Calculated properties

Calculations on the (110) surface plane of BaMoSiO6 in Fddd with r2SCAN (remark: may be polar) yield an E_surf of 0.7 J m-2.
Calculations on the (01-12) surface of Y2Cu7 in R-3m with r2SCAN yield an E_surf of 1.4 J m-2.
With r2SCAN, we obtain for the (301) surface plane of SrIr4In2Ge4 in I-42m (remark: may be polar) an E_surf of 1.4 J m-2.
With r2SCAN+rVV10, we obtain for the (501) surface plane of Cu3Ga3Te4Se2 in C2 an E_surf of 0.5 J m-2.
With r2SCAN+rVV10, we obtain for the (211) surface plane of Ca8N5 in F-43m an E_surf of 0.9 J m-2.
Calculations on the (10-13) surface plane of SrY2Se3 in P-3m1 with r2SCAN yield an E_surf of 0.7 J m-2.
With r2SCAN, we obtain for the (211) surface of Ru2NbAl in Fm-3m an E_surf of 3.1 J m-2.
With r2SCAN, we obtain for the (20-21) surface plane of Mg14ZnAl in P-6m2 an E_surf of 0.7 J m-2.
Calculations on the (10-11) surface plane of epsilon-tantalum mononitride in P-62m with r2SCAN yield an E_surf of 2.6 J m-2.
Calculations on the (112) surface plane of tetragonal diplatinum silicide with r2SCAN yield an E_surf of 1.5 J m-2.
Calculations on the (01-12) surface of Dy2O3 in P-3m1 with r2SCAN yield an E_surf of 1.2 J m-2.
With r2SCAN+rVV10, we obtain for the (0001) surface plane of GeMoO2 in R-3m an E_surf of 1.0 J m-2.